Computed values

According to PET-OMat-S+D3(BJ) (machine-learned potential), Cd3SeS2 (Cmc21) has a κl,avg (300 K) of 5.849 W/(m K) and a mean κ_lat of the monoisotopic crystal at T = 300 K of 6.034 W/(m K). According to r2SCAN+rVV10, CaMgTl2I6 (Pm, #6) has a volume of 38.9 Å3/atom.